Computed values

According to PBEsol+DMFT at 600 K with a fixed double counting, ordered K$_{0.5}$Na$_{0.5}$Mn$_2$P$_2$ in P4/mmm (double counting: fixed, kelvin: 600) has a magnetic ions' share of the states at the poorer edge of the gap by DMFT, taken as 0 if there is no gap or a wide band sets it of 0.0 %.
According to r2SCAN+rVV10, Li$_2$BeGeO$_4$ in Pc has a magnetic moment of 0.00 μB/atom.
According to HSE06, MgGa$_2$Te$_2$Br$_2$ in P3m1 has a theoretical least direct gap of 2.71 eV.
According to r2SCAN+rVV10, NaTlPo in Pnma has a shear modulus of 10.5 GPa and a Young's modulus of 27.1 GPa.
At the r2SCAN+rVV10 level, ordered Ba$_{2.5}$Ca$_{0.5}$InO in I4/mmm shows a formation energy of -1.44 eV/atom.
According to r2SCAN+U, CaLaVTcO$_6$ in Pc has a magnetic moment of 0.10 μB/atom.
At the PBEsol, harmonic level, Na$_2$AgCd$_2$O$_2$F$_3$ in I4mm shows a lowest optical phonon at Γ (negative if imaginary) by PBEsol of -21 cm⁻¹, a highest phonon at Γ without the LO shift by PBEsol of 358 cm⁻¹, a lowest phonon among the waves that double the cell (negative if imaginary) by PBEsol of -50 cm⁻¹, a most imaginary phonon (negative, or 0 if there is none) by PBEsol of -50 cm⁻¹ and a top of the phonon spectrum by PBEsol of 442 cm⁻¹.
According to r2SCAN+rVV10, Ba2SbI in R-3m has a formation energy of -1.67 eV/atom.